DFT results

bare Mo(110), ordered monolayer of the thiol C6H6S (R-SH → RS* + ½ H2, R = phenyl), 3.58 molecules per nm², 1 per cell by BEEF-vdW on rev-vdW-DF2 geometries (remark: not checked against measurements) → reaction energy per molecule (from the uncoated surface and the gas, negative if favourable) -2.36 eV, work function of the uncoated surface 4.79 eV